| Compound | Symmetry | Case | Functional | Result | lab value |
|---|---|---|---|---|---|
| NiTiB2 | Cmcm, No. 63 | (151) surface plane, nonmagnetic calculation | r2SCAN | surface formation energy 2.89 J m-2 | - |
| In2Au11Ag7 | P-3m1, No. 164 | - | r2SCAN | bulk elastic modulus 126 GPa | - |
| MoAs23Te24Se24 | P1, No. 1 | - | r²SCAN+rVV10 | theoretical density 5.45 g cm⁻³; signed distance to the hull of all other phases (positive above) 61 meV per atom; energy of cohesion 2.84 eV atom⁻¹; total DOS at the Fermi energy 0.00 per eV per atom | - |
| K4Mo2O6S2·3H2O | C2/c, No. 15 | - | r2SCAN | energy of the self-trapped electron level below the conduction band edge 1.80 eV; energy gain on self-trapping of an excess electron 0.81 eV; Mo-centered electron polaron level depth 1.80 eV | - |
| MgS (magnesium sulfide) | P4/m, No. 83 | - | r2SCAN | theoretical density 2.56 g cm⁻³; signed distance to the hull of all other phases (positive above) 48 meV per atom; energy of cohesion 3.96 eV atom⁻¹ | MgS (Fm-3m): cohesive energy 739 kJ/mol (heats of formation); MgS (NaCl type, Fm-3m): density 2.66 g/cm³ |
| ScAuO2 | R-3m, No. 166 | (01-12) surface plane | r2SCAN | valence band maximum below the vacuum level 5.07 eV | - |
| Tl2LaCl5 | Pnma | neutral Cl vacancy, Cl-rich | r²SCAN+rVV10 | defect formation energy 4.15 eV | - |
| olivine-type SnMg2S4 | - | - | HSE06 | calculated smallest valence-to-conduction band separation at the same k-point 3.24 eV; calculated E_g^SOC 3.22 eV | band gap 2.05 eV (orthorhombic, approximate) |